Computed values

Within RPBE//r²SCAN+rVV10, the etch step *GeF + HCl(g) → *GeF-Cl + H (on 1 O) (HCl splitting its H-Cl bond) on fluorinated rutile GeO2(110) with 5.6 terminal and 5.6 bridging F per nm² (lateral cell size: 1.07 nm²) (remark: not checked against measurements; sensitive to the slab's thickness) is found to have an adsorption energy ΔE_ads of the unreacted species (more negative = more strongly bound) of 0.03 eV.

OOH adsorbed on Mo(110) precovered with 4.5 N(CH3)2 per nm² (1.12 nm² cell) was studied in rev-vdW-DF2 (remark: this method missed its lab check on clean surfaces), where its ΔEf [H2O(g)/H2(g) reference] equals 3.56 eV.

A Si atom (in C3H9Si; bonded to 3 C, and to 3 Cu of the surface) of the adsorbed product of the step SiHMe3 → SiMe3* + H* on bare Cu(111) (coverage 1.14 per nm²) was studied in PBEsol ΔSCF on r²SCAN+rVV10 geometries (remark: not checked against measurements; the product may have lower forms), where its core-level Si 2p3/2 binding-energy shift (relative to Si bonded to H and 3 C in gaseous SiHMe3, after adding the adsorbate-free surface's work function) equals -1.48 eV.

A nearest-neighbor Cu_i–Sn_Si pair in silicon-I (charge 0, spin 1/2, about C2v symmetry, nucleus: Si with 3 Si at 2.34 to 2.37 Å, 1 Cu at 2.44 Å and 1 Sn at 2.59 Å, 2.44 Å from the atom with the most spin, mean of 2 alike) was studied in HSE06 (remark: probably depends on the cell's size), where its spin-up minus spin-down electron count in the atom's Voronoi cell equals 0.013 electrons, its Ns↑ − Ns↓ in the atom's PAW sphere equals 0.003 electrons, its p-orbital spin population in the atom's PAW sphere equals -0.001 electrons and its Nd↑ − Nd↓ in the atom's PAW sphere equals 0.003 electrons.

the reaction of the F⁻ anion with the silicon nitride model compound Si(NHSiH3)F2-NHSiH3 to break the Si–N bond under aqueous conditions (3 additional explicit H₂O, etchant at 1 mol L⁻¹, alternative pathway (associative) rather than the lowest found) was studied in LC-ωPBE-D3(BJ)/SMD//B3LYP-D4 (remark: this method missed its lab check; ωB97M-V's Si-N barriers are far below those from measured etch rates), where its Gibbs free energy of activation ΔG‡ at 25 °C for the greatest climb from the reactants or any previously reached minimum equals 64.5 kJ mol⁻¹.

Within r²SCAN, cleavage on the (100) plane of BP (space group F-43m) (cut between atomic planes 1.13 Å apart, with P outermost on one side and B on the other) (remark: on a k-mesh that may miss the band edges) is found to have a calculated band gap at a rigid opening of 1.4 Å of 0.00 eV, a calculated band gap at a rigid opening of 1.9 Å of 0.00 eV, a calculated band gap at a rigid opening of 2.6 Å of 0.00 eV and a calculated band gap at a rigid opening of 3.6 Å of 0.00 eV.

the reaction Al(C2H5)2(EtCp)* → Al(C2H5)2* + (EtCp)* on Al-terminated NiAl(100) was studied in harmonic transition-state theory on rev-vdW-DF2 (remark: this method missed its lab check on barriers), where its log10 of the reverse rate constant in s⁻¹ at 300 °C, per site at unit coverages equals 0.5 and its base-10 logarithm of the reactive sticking coefficient at 300 °C equals 0.0.

A Ga atom (bonded to 4 O; 2.85 Å from the defect) at interstitial H (charge +1; as a hydroxyl; nearest metals Ga at 2.4 Å, In at 2.8 Å, Ga at 2.8 Å, Ga at 3.0 Å and In at 3.1 Å) in amorphous In-Ga-Zn-O (In:Ga:Zn = 1:4:1) was studied in LAK on r²SCAN geometries (remark: such values missed their lab check; a learned potential made the glass; the sign means little, as η is near 1), where its ⁷¹Ga quadrupole coupling C_Q (eQV_zz/h) equals 9.1 MHz.

Within HSE06, V_Ge near the SiO2/Si0.5Ge0.5(001) interface with Si0.5Ge0.5 coherently strained to Si (4.9 Å into the Si0.5Ge0.5 from interface 1, site bonded to 2 Ge + 2 Si, EF at the Si0.5Ge0.5 VBM, vs. Ge) (remark: one site in one model; the defect moves or rebonds away from this site; its rebonding leaves an atom further out short of a bond; not converged with the cell's size; not checked against measurements) is found to have an E_f (q = -2) of 3.78 eV.

Within harmonic transition-state theory on RPBE//rev-vdW-DF2, the reaction Ru(C2H5)Cp(CO)2* → Ru(C2H5)(CO)2* + (Cp)* on Ru(0001) precovered with 5.0 C2H5 per nm² (periodic surface cell of 1.59 square nanometres) (remark: the layer rearranges into a higher form than its reference, and a lower one may exist; the search may have missed a lower arrangement of the layer; only an estimate, as no saddle converged; may be too fast, as any rise to the separated fragments isn't counted; the reactant is unbound in this method, so this means little) is found to have a log10 of the rate constant of the forward reaction in s⁻¹ at 200 °C of 6.7, a log10 of the rate constant of the forward reaction in s⁻¹ at 300 °C of 8.4 and a log10 of the rate constant of the forward reaction in s⁻¹ at 400 °C of 9.6.

The band of the bend of OH bonded to Si (mixed with the Si-O stretch of OH bonded to Si; motion of the slab's own bonds; 2 modes per cell) at the reacting site before the step O-H* + SiMe3(NEt2) → O-SiMe2(NEt2)* + CH4 on α-cristobalite SiO2(101) with 4.9 single silanols per nm² (1.6 nm² cell) was studied in rev-vdW-DF2 (remark: not checked against measurements), where its infrared band strength per cell for out-of-plane polarisation equals 27 km/mol.

A nearest-neighbor v_N–C_N pair in h-boron nitride (at the measured lattice, charge +1, spin 1/2, about Cs symmetry, nucleus: N with 3 B at 1.41 to 1.47 Å, 2.48 Å from the atom with the most spin) was studied in PBEsol on HSE06 geometries, where its isotropic ¹⁴N hfcc equals 0.85 MHz, its dipolar hyperfine coupling T of ¹⁴N (A∥ = A_iso + 2T) equals 2.64 MHz, its ¹⁴N nuclear quadrupole coupling constant equals -0.82 MHz and its spin-up minus spin-down electron count in the atom's Voronoi cell equals 0.050 electrons.

Within r²SCAN+rVV10, a shorted capacitor of polar (Pca21) ZrO2 (001) between C-ended TiC(111) electrodes (8 cation planes thick, rock-salt TiC strained to fit the film, single domain, polarization counted from cubic fluorite, polarity named as it started) (remark: not checked against measurements) is found to have an average out-of-plane polar off-centering of cations relative to anions in the bulk of 0.29 angstrom.

Within PBE0-D3(BJ), the gas-phase reaction Zr(OtBu)4 + H2S → Zr(OtBu)3(SH) + tBuOH (remark: not checked against measurements) is found to have a reaction entropy at 298 K and 1 bar of 16 J/(mol K).

An ordered monolayer of the alcohol C12H26O (R-OH → RO* + ½ H2, R = dodecyl) on bare Au(111) surface (grafting density 5.49 molecules/nm², 2 per simulation cell) was studied in rev-vdW-DF2 (remark: this kind of calculation missed its lab check; without the herringbone reconstruction), where its monolayer thickness (top atom of the uncoated surface to top atom of the molecules, excluding H) equals 15.7 angstrom.

Within r²SCAN-D4/SMD//B3LYP-D4 with no outer waters, the aqueous conversion of [Hf(C3H6NO3)(OH)3(H2O)] (distorted octahedral, singlet, ligand bound by 1 alcohol O and 1 carboxyl O, protonated at amine N) to [Hf(C3H6NO3)(OH)3(H2O)] (octahedral, singlet, ligand bound by 1 amine N and 1 carboxyl O, protonated at alcohol O) (ligand, in any protonation state: L-serinate) (remark: not checked against measurements) is found to have a standard ΔG at 25 °C of -12.0 kJ mol⁻¹.

Within r²SCAN ΔSCF on r²SCAN+rVV10 geometries, a surface Al atom (bonded to 3 O, and to N of the adsorbate; 2.2 Å below the adsorbate-free surface's top heavy atom) beside the adsorbed product of the step O-H* + SiH(NMe2)3 → O-SiH(NMe2)2* + HNMe2 on chlorinated α-Al2O3(0001), with 5.1 terminal Cl and 5.1 bridging OH per nm² (coverage 0.73 per nm²) (remark: its lab check passed, but had no case like this; the product may have lower forms) is found to have an Al 2p3/2 core-level shift with respect to the substrate line of -0.07 eV, an Al 2p3/2 initial-state shift vs. the substrate line of -0.19 eV and a final-state contribution to the Al 2p3/2 core-level shift relative to the substrate peak of 0.12 eV.

Within HISS, V_Ga near the SiO2/GaN(1-100) interface (in GaN, 6.3 Å from interface 1, bonded to 4 N atoms) (remark: one site in one model; a broken-symmetry spin state; the same calculation in HSE06 missed its lab check) is found to have an effective electron correlation energy, U_eff, of the defect in charge state 0 of 0.30 eV.

Within r²SCAN+rVV10, monoclinic (P21/c) HfO2 with La on 6.25% of the cation sites and P on 6.25% of the cation sites (stress-free, one quasi-random Hf28La2P2O64 cell) is found to have a mean atomic charge of La from Bader analysis of 2.15 e, a mean atomic charge of Hf from Bader analysis of 2.72 e, a mean atomic charge of P from Bader analysis of 3.86 e and a mean atomic charge of O from Bader analysis of -1.38 e.

A Ga atom (neighbours O at 1.90, 1.91, 1.97 and 2.02 Å; H at 1.72 Å; nearest metal Ga at 3.11 Å; 1.72 Å from the defect) at an O vacancy with one H 4.4 Å away (charge +1; as H on metal; the missing O was bonded to 1 In and 2 Ga; the metals nearest to the vacant site are Ga at 2.1 Å, Ga at 2.5 Å, In at 2.7 Å, In at 3.1 Å and Ga at 3.2 Å) in non-crystalline In-Ga oxide of metal composition In:Ga = 2:1 was studied in r²SCAN ΔSCF (remark: not checked against measurements; a learned potential made the glass; without the cell's charged background, about 0.2 eV higher per unit of positive charge), where its Ga 2p core-level shift (CLS) from the mean Ga binding energy in the pristine film equals 0.01 eV.

A Cl atom (bonded to 2 Y of the surface) of reacted SiMe3Cl (split into C3H9Si (on O) and Cl (on Y)) on fluorinated (111) surface of cubic bixbyite Y2O3 with 3.1 bridging F atoms per nm² (areal coverage of 0.52 per square nanometer) was studied in PBEsol ΔSCF on r²SCAN+rVV10 geometries (remark: not checked against measurements; other products may be lower), where its core-level shift (CLS) of Cl 2p3/2 with respect to Cl bound to Si in the free chlorotrimethylsilane molecule equals -2.33 eV.

Within CCSD(T)//ωB97X-D3(BJ), gaseous Sn(nBu)Cl2 (name: butyldichlorotin) (remark: not checked against measurements) is found to have a vertical IP of 8.37 eV, an adiabatic ionization energy of 7.29 eV, an E(neutral) − E(anion) with both at the neutral equilibrium geometry of 2.43 eV, an adiabatic EA of 3.15 eV and a vertical detachment energy of the anion of 3.55 eV.

Within RPBE//r²SCAN+rVV10, the reaction N (adatom) + Si (top layer) → N (top layer) + Si (adatom) (an adatom's exchange into the top layer) on clean Si0.75Ge0.25(001)-(2×1) with ain-plane = a_Si (ε = −1.0%) (2.36 nm² simulation cell) (remark: not checked against measurements; one random arrangement of the alloy) is found to have an energy of the products relative to the reactants of 0.52 eV and a ΔE to the best-site product found of 0.34 eV.

A C atom (bonded to 1 N at 1.57 Å and 3 Si at 1.90 to 1.94 Å; bonded to the added N; 1.4 Å into the 4H-SiC from the interface at the Si face (0001) of 4H-SiC) at a Si dangling bond (backed by three C) with N in place of the Si (charge 0; 1.1 Å into the 4H-SiC from the interface at the Si face (0001) of 4H-SiC) in a stack of SiO2 on the (0001) and (000-1) surfaces of 4H-SiC was studied in PBEsol ΔSCF on HSE06 geometries (remark: atoms' shifts narrowly missed their lab check; one small model of the interface), where its shift in the carbon 1s core-electron binding energy from its mean inside the pristine 4H-SiC equals 1.23 eV, its initial-state C 1s CLS vs. the mean line of the defect-free 4H-SiC interior equals 1.19 eV and its core-hole screening component of the carbon 1s XPS shift from the mean peak position inside the 4H-SiC without the defect equals 0.04 eV.

Within ωB97M-V with measured sublimation enthalpies, the reaction WO2Cl2(g) + 2 H2(g) + 2/3 NH3(g) → W(s) + 1/3 N2(g) + 2 HCl(g) + 2 H2O(g) (remark: this method missed its lab check) is found to have a change in enthalpy on reaction, ΔH, at 298 K of 0.14 eV.

Within r²SCAN molecular dynamics, the recoil ejection of Al(OH) from the surface of OH/H2O (3:1) on AlN(0001), one ligand per top Al atom (T = 0 K, supercell area 1.00 nm², one trajectory following a 12.62 eV outward normal recoil of the whole Al(OH) species, with its Al atom 2.28 Å deeper than the topmost atom and 3 Al–N bonds to the surface) (remark: may be off, as the trajectory didn't conserve energy well) is found to have an upward displacement of the Al(OH) after 7.32 fs of 0.53 angstrom, an upward displacement of the Al(OH) after 15.16 fs of 1.04 angstrom, an upward displacement of the Al(OH) after 24.03 fs of 1.50 angstrom, an upward displacement of the Al(OH) after 37.53 fs of 2.01 angstrom, an upward displacement of the Al(OH) after 58.53 fs of 2.51 angstrom and an upward displacement of the Al(OH) after 87.03 fs of 3.02 angstrom.

Within PBEsol on HSE06 geometries, vanadium replacing Si in zinc-blende Si0.5Ge0.5 (space group F-43m) (an ordered alloy, charge -1, spin 1, about Td symmetry, nucleus: V with 4 Ge at 2.47 Å, part of the defect and with the most spin) is found to have a spin-up minus spin-down electron count in the atom's Voronoi cell of 2.016 electrons.

the reaction Ti(CH3CH(CH3)O)* + H* → Ti* + CH3CH(CH3)OH* on Si/Ti-terminated Ti5Si3(0001) was studied in r²SCAN+rVV10//rev-vdW-DF2 (remark: the same calculation in rev-vdW-DF2 missed its lab check; run without spin, with rev-vdW-DF2's change with spin added; the program warned about an electronic state; the saddle is only one stage's, and another may be higher; DFT didn't follow the whole path), where its Ea relative to separately adsorbed reactants equals 2.67 eV.

Within optB88-vdW//rev-vdW-DF2, the TiSi2(131) surface step SiFI2(ad) → SiFI(ad) + I(ad) (Strukturbericht C54, Si/Ti-terminated, cell edges a < b < c) (remark: the same calculation in rev-vdW-DF2 missed its lab check) is found to have a transition-state energy relative to the adsorbed reactant of 0.04 eV.

Within LAK, W on Mo's site in a stack of monoclinic HfO2(010) between Mo(110) electrodes with 5.6 more O per nm² (electrode plane in contact with the oxide, interface 1, first shell of 9 Mo + 2 O, defect coverage 9.4×10¹³ cm⁻²) (remark: one site in one model; only its sign was checked against measurements) is found to have a shift of the metal/oxide barrier for electrons (positive toward higher effective work function) of -0.03 eV.

Within PBE0-D3(BJ)/SMD//B3LYP-D4 with 12 explicit outer waters, the aqueous equilibrium [Cu(H2O)4]⁺ + C6H18N4 ⇌ [Cu(C6H18N4)]⁺ + 4 H2O (ligand, in any protonation state: triethylenetetramine) (remark: the same calculation in ωB97M-V/SMD missed its lab check; the method's mean absolute error on like measurements is 3.3 log units) is found to have a log10 of the stability constant at 25 °C of 15.3.

oxygen vacancy near the a-SiO2/a-InGaZnO4 interface (model 2) (6.4 Å into the amorphous InGaZnO4 from interface 2, total charge 0, reaction: the O vacancy + H2 → 2 H on its cations) was studied in r²SCAN+rVV10 (remark: one path at one site in one model; HSE06 and r2SCAN have different tops; not checked against measurements), where its energy of the transition state with respect to the neutral site plus free H2 equals 1.56 eV.